First-principles data

a hydrogen-like model (on r²SCAN+rVV10's band mass) predicts that a Zn_{i} center in cubic Hg3ZnS4 (P-43m, #215) (remark: a hydrogen-like estimate) has a defect's donor level, below the conduction-band bottom of 0.00 eV and a defect's deepest level, from the nearer band edge of 0.01 eV.